{"formula": "CuGaI2Br2", "sg": "C2", "xc": "HSE06 hybrid DFT", "theoretical least direct gap [eV]": 3.11}
{"formula": "NaBaBO3", "sg": "C2/m", "xc": "HSE06 hybrid DFT", "theoretical least direct gap [eV]": 5.53}
{"formula": "K3CoO2(O2)", "sg": "Pmmm", "xc": "r2SCAN+U", "theoretical least direct gap [eV]": 0.11}
{"formula": "BaY2CuO5", "sg": "Pnma", "xc": "HSE06 hybrid DFT", "theoretical least direct gap [eV]": 3.78}